Computed values

With DFT-PBEsol, we obtain for Sr4ZnCdBi4 (Cm) (+3.6% biaxial strain in the (001) plane) an energy difference ΔE with respect to the unstrained lattice of 15.10 meV per atom and a mean biaxial stress (tension positive) of 2.077 GPa. Calculations on Rb3TlCl4 (I4/mmm) (-1.5% biaxial strain in the (100) plane) with r2SCAN+SOC yield an energy difference ΔE with respect to the unstrained lattice of 2.490 meV per atom and a mean biaxial stress (tension positive) of -0.789 GPa.